Calculated properties

When HfMoN2 (P-3m1) (-4.5% biaxial strain in the (0001) plane, other dimensions held) is calculated with GGA-PBE, the calculated band gap is 0.0 eV. When ScGa2AlO6 (R-3) (R-3 order with 100% unlike pairs) is calculated with GGA-PBEsol (remark: doubtful: it includes the strain energy of another functional's geometry), the formation energy is -2.6 eV per atom. When TiTaNb2N4 (P3m1) is calculated with PET-MAD-S 1.6 (machine-learned potential), the formation energy is -1.5 eV per atom. When rock-salt ScN (Fm-3m) (+2.4% uniaxial strain along [110]) is calculated with GGA-PBE, the lowest optical phonon at the zone centre (negative if imaginary) is 245.5 cm⁻¹. When a sheet of SnSb2Se2Te2 is calculated with rSCAN (remark: doubtful), the ionization energy is 4.7 eV. We ran GGA-PBE on HfZrTiN3 (P3m1) (+3% biaxial strain in the (0001) plane) and found that its density of states within about 0.2 eV of the Fermi level is 0.352 states/eV per atom. We ran LDA on Ge2Ga2Te5 (P-3m1) (+2% biaxial strain in the (0001) plane, other dimensions held) and found that its mean in-plane stress, positive in tension is 2.137 GPa. When Pb2SnSe3 (Cmcm) is calculated with r²SCAN (remark: doubtful: it includes the strain energy of another functional's geometry), the energy relative to the P2/m order is 1.035 meV/atom. When AlW3 (Fm-3m) is calculated with SevenNet-0 (machine-learned potential), the formation energy is -0.1 eV per atom. We ran PET-OMat-S (machine-learned potential) on Ti3SiO8 (P2/m) (-2.4% biaxial strain in the (001) plane) and found that its volume is 10 Å³ per atom. When ordered Mg0.75Hg0.25O (Cm) is calculated with MACE-MPA-0 (machine-learned potential), the volume is 14 Å³ per atom. We ran GGA-PBEsol on ordered Sr0.5Ca0.5HfO3 (P4/mmm) and found that its density is 7.002 g/cm³, its mean distance to the nearest neighbour is 2.214 Å, its lattice constant a is 4.099 Å, its lattice constant c is 8.197 Å and its mean distance from the Hf site to its 6 nearest neighbours is 2.049 Å.